First-principles data

r2SCAN+U run on InCr(BO3)2 in R-3 finished: energy above hull (E_hull) = 0.0 meV per atom, mass density = 4.94 g/cm^3
r2SCAN + spin-orbit coupling run on Pd2GeO6 in C2/m finished: intrinsic Seebeck coefficient along the direction of highest electrical conductivity at 900 K = -518 μV K⁻¹, thermoelectric power of the undoped crystal along its second-best conducting axis at 900 K = -491 μV K⁻¹, intrinsic thermopower along the third most conductive direction at 900 K = -617 μV K⁻¹
r2SCAN run on EuIrP in P2_13 finished: max. phonon frequency = 430 cm⁻¹, ⟨ω_ph⟩ = 182 cm⁻¹, Debye temperature from the mean lattice vibrational frequency = 349 K, largest phonon band gap = 141 cm⁻¹, zero-point vibrational energy = 33.8 meV per atom, specific heat capacity at constant volume c_V (T = 298 K) = 0.183 J g⁻¹ K⁻¹
HSE06 + spin-orbit coupling run on La3Ta2N5Se2 in I4/mmm, n-type carriers finished: Seebeck coefficient S at T = 300 K and doping concentration 1e+18 cm⁻³ = -392 μV K⁻¹, Seebeck coefficient S at T = 300 K and doping concentration 1e+19 cm⁻³ = -195 μV K⁻¹, Seebeck coefficient S at T = 300 K and doping concentration 1e+20 cm⁻³ = -34 μV K⁻¹
HSE06 + spin-orbit coupling run on La3SbO7 in Cmcm, positive charge carriers (holes) finished: maximum PF/τ at 300 K = 8.2 ×10¹⁰ W/(m K² s), maximum PF/τ at 600 K = 14 ×10¹⁰ W/(m K² s), maximum PF/τ at 900 K = 16 ×10¹⁰ W/(m K² s)
r2SCAN run on LiFeAs in P4/nmm finished: averaged Li self-IFC = 31 N/m, averaged Fe self-IFC = 143 N/m, averaged As self-IFC = 134 N/m
r2SCAN+U and HSE06 run on K2MnV2O7 in P-421m finished: ν of the strongest IR band = 768 cm⁻¹, band strength A of the most intense IR absorption = 2950 km/mol, total infrared intensity = 7293 km/mol, highest longitudinal-optic (LO) polar mode frequency = 981 cm⁻¹
HSE06 + spin-orbit coupling run on SbSBr in Pnma, n-type carriers finished: Seebeck coefficient S at T = 900 K and doping concentration 1e+18 cm⁻³ = -662 μV K⁻¹, Seebeck coefficient S at T = 900 K and doping concentration 1e+19 cm⁻³ = -464 μV K⁻¹, Seebeck coefficient S at T = 900 K and doping concentration 1e+20 cm⁻³ = -266 μV K⁻¹, Seebeck coefficient S at T = 900 K and doping concentration 1e+21 cm⁻³ = -80 μV K⁻¹